Simulation summary

r²SCAN gives Bi incorporated on the Si sublattice (BiSi) in sinoite (disilicon dinitride oxide) (μ_tot(q = -2) = 1 μB, μ_tot(q = -3) = 0 μB, q = -2 in a metastable atomic configuration) (remark: it has rearranged away from the named sites; one charge is never the lowest (negative U); the same atoms are lower as another defect) a generalised configuration coordinate offset ΔQ between the -2 and -3 charge states of 16.27 amu^½ Å and a max. atomic displacement, -2/-3 of 1.01 Å.
LC-ωPBE-D3(BJ)/SMD//B3LYP-D4 predicts that the cleavage of the Si–H bond in Si(SiH3)3-H (Si cluster model) by aqueous OH⁻ (microsolvated by 2 extra waters, 1 mol/L etchant, associative route) (remark: this method missed its lab check; the change with temperature is unreliable) has a base-10 logarithm of the per-bond Eyring rate in s⁻¹ at 80 °C and an etchant concentration of 1 mol L⁻¹ of 0.9.
r²SCAN gives the Ge-C pair (GeZr–CO) in m-zirconia (charge +4, at a 3-fold site of O, C1 symmetry, local vibrational mode: the 2nd highest of 3, mainly a stretch of O-C) a mode kinetic energy fraction on the defect C of 0.65 and a modal KE fraction (O neighbour, 1.28 Å from defect C) of 0.34.
rev-vdW-DF2 predicts that SiFI(ads) on Mo5Si3(110) with Si termination has a total net Bader charge summed over the adsorbate atoms of -0.23 e, a work function change upon adsorption at one adsorbate per 1.01 nm² of 0.46 eV and a highest-frequency harmonic mode of the adsorbate of 796 cm-1.
rev-vdW-DF2 on r2SCAN+rVV10 geometries predicts that a single Cl atom on a pristine freestanding 1H-WSe2 monolayer (remark: barely checked against measurements) has a BE at the most stable site (vs. gas-phase atom, positive if bound) of 1.16 eV and a relative energy at the most stable site, ½ Cl2 reference of 0.26 eV.
harmonic transition-state theory on r2SCAN+rVV10//rev-vdW-DF2 gives the dissociation of adsorbed TaI5 into adsorbed TaI4 and I on the H-covered, Al-terminated Al3Ta(110) surface (17.2 H nm⁻²) (A = 1.4 nm²) (remark: the same calculation in rev-vdW-DF2 missed its lab check on clean surfaces' barriers; the surface itself rearranges; it may split as it lands; the search may have missed a lower arrangement of the layer; may include a further rebuilding of the surface; may be too fast, as any rise to the separated fragments isn't counted) a lg(k_fwd/s⁻¹) at 200 °C of 11.5, a lg(k_fwd/s⁻¹) at 300 °C of 11.6 and a lg(k_fwd/s⁻¹) at 400 °C of 11.7.
r2SCAN+rVV10 on rescaled rev-vdW-DF2 geometries gives Ru in place of one Si atom 5.0 Å below the Si/Ti-terminated TiSi(210) surface (axes b < c < a) (remark: the same calculation in rev-vdW-DF2 missed its lab check on pure metals) an E_sub (Ru replacing Si, solid Ru and Si as references) of 1.57 eV.
RPBE//rev-vdW-DF2 predicts that the dissociation of adsorbed CF3C(O)O into adsorbed CF3CO and O on Rh(100) has a forward activation barrier from the adsorbed reactant of 1.19 eV.
DD-PBE0 on HSE06 geometries predicts that the La-La pair (LaHf–LaHf) in hafnon (hafnium silicate) (charge -1, spin 1/2, about C2h symmetry, nucleus: Si with 4 O at 1.60 to 1.61 Å, 1.61 Å from the atom with the most spin, mean of 2 alike) (remark: the isotropic part lacks core polarization) has a ²⁹Si isotropic hyperfine coupling constant of 15.4 MHz and an anisotropic HF interaction constant b for ²⁹Si (defined by A∥ = a + 2b) of -0.47 MHz.
r2SCAN on r2SCAN+rVV10 geometries predicts that the adsorbed product of the step O-H* + AlCl3 → O-AlCl2* + HCl on hydroxylated β-Ga2O3(010) (5.8 terminal OH/nm², 5.8 bridging OH/nm²) (θ = 0.73 nm⁻²) (remark: the product may have lower forms) has an E_vac(with adsorbate) − E_vac(without adsorbate) of 0.73 eV.
HSE06 on r2SCAN geometries gives interstitial O at the B core of the 90° Shockley partial in BAs in F-43m (Burgers vector 1/6⟨112⟩, line along ⟨110⟩, glide plane (111), core structure: glide set, with the double-period reconstruction, one defect per 13.5 Å of line) (remark: not checked against measurements) a most stable charge state at the dislocation core with the Fermi level at mid-gap of 0.00 e and an equilibrium charge state q in the bulk for EF = E_VBM + Eg/2 of 0.00 e.
RPBE on rescaled r2SCAN geometries gives a free-standing 1.16 nm thick (111) film of TaC in Fm-3m (9 atomic layers, both faces Ta-terminated, 300 K, current along [1-21]) (remark: not checked against measurements) a ballistic-limit G/W of 6.21 G₀/nm, a ballistic conductance normalised to cross-sectional area of 0.412 ×10¹⁵ S/m², a bulk-normalized ballistic conductance per area of 0.377 and a conductivity ratio σ/σ_bulk assuming equal, constant relaxation times of 0.164.
HSE gives the Mg-C pair (MgB–CB) in BN (boron nitride) in F-43m (charge -1, spin 1/2, about C1 symmetry, nucleus: B with 4 N at 1.54 to 1.59 Å, 2.55 Å from the atom with the most spin) (remark: this charge is never the stable one; in a test radical the isotropic part was over 25% off the all-electron value) an isotropic ¹¹B hyperfine coupling constant of 11.1 MHz and an axial part b of the boron-11 hyperfine tensor (where A∥ = a + 2b) of 1.82 MHz.
ωB97M-V/C-PCM//B3LYP-D4 predicts that the combined attack of HF(aq) and H3O⁺(aq) that cleaves the Si–N bond in silicon nitride modeled as the cluster SiF3-NHSi(NH2)3 (3 extra explicit H2O, [preassociated etchant] = 1 M, associative mechanism) (remark: this method missed its lab check; ωB97M-V's Si-N barriers are far below those from measured etch rates) has a free energy of activation ΔG_act (25 °C, max. rise from reactants or any prior minimum) of 45.1 kJ mol⁻¹ and a log10(k_Eyring/s⁻¹) per bond at 25 °C with 1 mol/L pre-associated etchant of 4.9.
harmonic transition-state theory on optB88-vdW//rev-vdW-DF2 predicts that the reaction Co(CO)3(NO)* → Co(CO)2(NO)* + CO* on Si-terminated CoSi2(111) precovered with 2.7 N(CH3)2 per nm² (1.12 nm² cell) (remark: the same calculation in rev-vdW-DF2 missed its lab check on clean surfaces' barriers; DFT didn't follow the whole path; may be too fast, as any rise to the separated fragments isn't counted) has a lg(k_fwd/s⁻¹) at 200 °C of 4.6, a lg(k_fwd/s⁻¹) at 300 °C of 5.6 and a lg(k_fwd/s⁻¹) at 400 °C of 6.3.
r2SCAN+rVV10 predicts that the reaction Si-C + HCl → Si-Cl + H-C of one molecule with one Si-C bond in a-SiCN:H with 21 at.% H (modeled as Si46N32C26H28) (at one 1.94 Å bond picked for a low transition state, with the attacked Si bonded to 2 N and 2 C, and the leaving C to 4 Si at angles of 85°, 91° and 134° to the bond, before the molecule comes) (remark: the glass is a bond-switching model) has a partial charge of the attacked silicon from Bader analysis of 2.92 e and a leaving C Bader charge of -2.85 e.
r²SCAN gives near-interface O_C–H complex in the SiO2/4H-SiC(11-20) system (2.5 Å into the 4H-SiC from interface 1) (remark: one site in one model; not checked against measurements) a binding energy of H relative to a free H atom (positive if bound), charge state +1 before and after binding of 3.08 eV, a binding energy of H relative to a free H atom (positive if bound), charge state 0 before and after binding of 1.56 eV, an Eb(H) (free-atom reference, EF = EV of 4H-SiC, positive if bound) of 3.08 eV, a H binding energy relative to the gas-phase atom (positive when bound, EF midway between the VBM and CBM of 4H-SiC) of 2.78 eV and an energy released on binding a free H atom with the Fermi level at the bottom of the 4H-SiC conduction band of 2.15 eV.
rev-vdW-DF2//r2SCAN+rVV10 gives the etch reaction PbF2(s) + 2 C2H6(g) → Pb(C2H5)2(g) + 2 HF(g) of PbF2 bulk phase in Fm-3m (remark: only r2SCAN+rVV10 has a lab check's verdict) an overall reaction energy, normalized per atom removed of 5.43 eV.
HSE predicts that the La-Ga pair (LaAl–GaAl) in alpha-alumina (charge +1, spin 1/2, about C1 symmetry, nucleus: O with 4 Al at 1.86 to 1.99 Å, 2.52 Å from the atom with the most spin) has a ¹⁷O isotropic hyperfine coupling constant of -6.06 MHz, a ¹⁷O anisotropic hfi parameter (A∥ − a)/2 of -7.52 MHz, an oxygen-17 quadrupole coupling constant (QCC) of 2.07 MHz, an EFG asymmetry parameter η of 0.59, a site spin magnetisation (Voronoi-cell integration) of 0.040 electrons and a net s-electron spin within the atom's projector augmented-wave sphere of 0.001 electrons.
HSE predicts that an interstitial H atom near the interface of HfO2 with GaAs(110) (0.2 Å into the GaAs from interface 2, the lower (110) face of GaAs against HfO2, bonded to 1 O at charge +1, bonded to 2 Hf at charge -1) (remark: one site in one model) has a net spin magnetic moment in charge state +1 of 0.00 Bohr magnetons, a shortest bond distance from the H atom, to a neighbouring O, charge state +1 of 0.997 Å and an IAO partial charge on H (charge state +1) of 0.37 e.
G0W0@ωB97X-D3(BJ)//ωB97X-D3(BJ) predicts that gaseous La(SH)2 (name: bis(sulfanyl)lanthanum) (remark: not checked against measurements) has a vertical ionization energy from occupied level 1 (counted from the HOMO, degenerate levels as one) of 5.9 eV, a vertical ionization energy from occupied level 2 (counted from the HOMO, degenerate levels as one) of 9.3 eV, a vertical ionization energy from occupied level 3 (counted from the HOMO, degenerate levels as one) of 9.7 eV, a vertical ionization energy from occupied level 4 (counted from the HOMO, degenerate levels as one) of 13.2 eV, a vertical ionization energy from occupied level 5 (counted from the HOMO, degenerate levels as one) of 20.9 eV and a vertical ionization energy from occupied level 6 (counted from the HOMO, degenerate levels as one) of 26.0 eV.
r²SCAN gives an O atom (bonded to 1 In and 3 Zn; 3.07 Å from the defect) at an O vacancy with one H 3.0 Å away (charge -1; as H on metal; the missing O was bonded to 1 In and 2 Zn; the metals nearest to the vacant site are In at 1.5 Å, Zn at 1.7 Å, Zn at 2.6 Å, Ga at 3.1 Å and Zn at 3.1 Å) in amorphous multicomponent oxide with In, Ga and Zn cations in a mole ratio of 1:1:4 (remark: not checked against measurements; a learned potential made the glass; metals trap two of the electrons, and in HSE06 such forms are almost never as stable as charge +1; without the cell's charged background, about 0.2 eV higher per unit of positive charge; with the core hole its sign may differ) an O 1s binding energy shift in the initial-state approximation, relative to the O mean in the pristine film of -0.36 eV and an initial-state chemical shift of the O 1s XPS binding energy from the same atom's defect-free value of -0.01 eV.
PBEsol ΔSCF on r2SCAN+rVV10 geometries predicts that a C atom (in C5H5F3O2; bonded to 2 C and O) of reacted trifluoroacetylacetone (enol) (turned into C6H8F3O2 (with CH3 from the slab, on Si)) on (101) face of alpha-cristobalite SiO2 with 2.4 O-bound trimethylsilyl groups and 2.4 OH groups per square nanometre (θ = 0.61 nm⁻²) (remark: not checked against measurements; one of several forms of this termination; other products may be lower) has a core-level C 1s binding-energy shift (relative to C bonded to O and 2 C in gaseous Htfac, 1.31, 1.38 and 1.48 Å from its heavy neighbours) of -2.29 eV.
HSE gives vanadium incorporated on the Al sublattice in ordered Ga0.5Al0.5Sb in P-4m2 (ordered alloy, chemical potentials referenced to the elemental phases) (remark: a hybrid suits this metal reservoir poorly; not checked against measurements) a ΔHf (EF = E_VBM + Eg/2) of 0.79 eV, a defect charge state q (EF at midgap) of 0.00 e, a formation energy E_f of the defect with charge 0 for a Fermi level at the top of the valence band of 0.79 eV and a formation energy E_f of the defect with charge -1 for a Fermi level at the top of the valence band of 1.53 eV.
r2SCAN on HSE06 geometries gives Rh incorporated on the Si sublattice (RhSi) in 3C-silicon carbide (3C polytype, charge -1, spin 1, about Cs symmetry, nucleus: C with 3 Si at 1.84 to 1.87 Å and 1 Rh at 2.02 Å, 2.02 Å from the atom with the most spin, mean of 2 alike) (remark: the ground state is unsure) a site spin magnetisation (Voronoi-cell integration) of 0.108 electrons.
ωB97M-V/SMD//B3LYP-D4 predicts that hydrolytic cleavage of the Si-C linkage of Si(OH)3-CF3 by H3O⁺(aq) (cluster model, low-k film as deposited or plasma-treated) (microsolvated by 3 extra waters, 1 mol/L etchant, associative route) (remark: this method missed its lab check; probably too high, as the hydronium must stay beside the bond) has a ΔEel(separated reactants → reactant complex) of -41.9 kJ mol⁻¹, a TS1 electronic energy relative to infinitely separated reactants (Si-O bond forming, H transferring) of 21.7 kJ mol⁻¹, an electronic energy of INT (adduct) relative to infinitely separated reactants of 2.5 kJ mol⁻¹, an electronic energy of TS2 (Si–C bond cleavage and 2 H transfers) relative to separated reactants of 69.7 kJ mol⁻¹ and a ΔE_elec of the product complex vs. separated reactants of -150.9 kJ mol⁻¹.
PBE0-D3(BJ)/SMD//B3LYP-D4 gives the aqueous oxidation of the Si-Sb bond of Si(OH)3-SbH2 (a cluster model of antimony-doped silicon) by H2O2 (with 3 more explicit water molecules and 1 mol dm⁻³ etchant, oxidation in more than one step, not the most favourable route found) (remark: this method missed its lab check; rough, as a constrained structure stands in for a saddle) a free energy of activation ΔG_act (25 °C, max. rise from reactants or any prior minimum) of 94.1 kJ mol⁻¹.
binary-encounter-Bethe (BEB) theory on Hartree-Fock orbitals with an ωB97M-V threshold predicts that gaseous PdCp2 (name: bis(cyclopentadienyl)palladium) (remark: not checked against measurements; a ground state's spin is unsure) has an electron-impact TICS at 50 eV of 25.6 Å², an electron-impact TICS at 70 eV of 27.1 Å², an electron-impact TICS at 100 eV of 26.4 Å², an electron-impact TICS at 200 eV of 21.1 Å², an electron-impact TICS at 500 eV of 12.5 Å² and an electron-impact TICS at 1000 eV of 7.63 Å².
r2SCAN on r2SCAN+rVV10 geometries gives a Cl atom (bonded to Cl, and to Al of the surface) of intact adsorbed Cl2 on clean AlN(10-10) surface (θ = 1.08 nm⁻²) (remark: at best metastable, as a reacted form is lower; less sure, as electrons probably drifted into a level that the hole pulls down) a final-state partial charge on Cl from Bader analysis, including the charge of the core hole of 0.16 e and a ΔN_Bader of the adsorbate (core-hole state minus ground state, overestimates charge transfer) of 0.42.
GGA-PBEsol predicts that the band of the bend of NH bonded to Ru and Si (mixed with the bend of CH bonded to two C and Ru; the higher in wavenumber of 2 such; one mode per cell) at the reacting site after the step N-H* + RuCp2 → N-Ru(C5H5)* + CpH on β-Si3N4(0001) with surface densities of 6.0 nm⁻² for NH2 and 6.0 nm⁻² for NH (simulation cell of 1.5 nm²) (remark: not checked against measurements; the product may have lower forms; rough, from few k-points) has an infrared band strength per cell, summed over the two in-plane axes of 35 km/mol.
r²SCAN predicts that Ni_i at the core of the undissociated screw dislocation in GaAs (gallium arsenide) in F-43m (Burgers vector 1/2⟨110⟩, line along ⟨110⟩, core structure: glide set, reconstructed with a double period, one defect per 16.0 Å of line) (remark: this method missed its lab check in Si) has a defect–dislocation interaction energy at defect charge q = 0, with attraction counted as positive of 1.09 eV.
ωB97M-V/SMD//B3LYP-D4 predicts that the first transition state for oxidising the Si-Ge bond of the cluster Si(OH)3-Ge(SiH3)3 (modelling SiGe) with H2O2 in water (3 further explicit waters, etchant at 1 mol/L, multistep oxidation; at this point: Si-O forms and H transfer) has a Wiberg bond index of the Si–Ge bond to the leaving group of 0.81, an IAO charge on the central Si atom of 1.58 e, a net atomic charge of the leaving Ge from IAO population analysis of -0.39 e and a Wiberg index of the developing Si···O bond of 0.35.